First-principles data

## HfS₂Se₂Ti in #156, phosphorus incorporated on the selenium sublattice (next to 3 Hf), 1-in-8 replacement
rev-vdW-DF2 results
remark: doubtful
net spin magnetisation per cell: 0.126 Bohr magnetons
max. atomic spin moment ms: 0.010 Bohr magnetons

## TlAlF4 in P4/mmm, O substituting for F (1-fold site), 3.12% O
PBE results
net spin magnetisation per cell: 1 Bohr magnetons
max. atomic spin moment ms: 0.355 Bohr magnetons